Simulation summary

## NaYIn$_{2}$Br$_{6}$ [R3]
PET-OMat-S (machine-learned potential) results
bulk modulus: 14 GPa

## TiTa$_{4}$Mo [F$\bar{4}$3m]
PET-OMat-S (machine-learned potential) results
bulk modulus: 171 GPa

## CoCu$_{3}$Ni$_{4}$ [P4/mmm]
EAM (force field) results
bulk modulus: 153 GPa

## Ni$_{5}$Mn$_{2}$Sb [I4/mmm]
PBEsol results
bulk modulus: 187 GPa

## CaPdAl4 [Cmcm]
PET-OMat-S (machine-learned potential) results
bulk modulus: 72 GPa

## NbRuMo$_{6}$ [P4/mmm]
PET-OMat-S (machine-learned potential) results
bulk modulus: 238 GPa

## YCoMn [Pmma]
r2SCAN results
bulk modulus: 126 GPa

## Zn$_{2}$Hg$_{2}$SSe$_{3}$ [R3m]
PET-OMat-S (machine-learned potential) results
bulk modulus: 49 GPa